DFT results

| Compound | Symmetry | Theory | Result |
|---|---|---|---|
| LiCdAlTe3 | C222_1 | r2SCAN+rVV10 | crystallographic density Dx 4.69 g/cm^3; energy relative to competing phases 3 meV per atom |
| Zr3C2 | P-3m1 | r2SCAN+rVV10 | crystallographic density Dx 6.32 g/cm^3; energy relative to competing phases 39 meV per atom; E_coh 7.54 eV per atom; DOS(EF) 0.38 per eV per atom |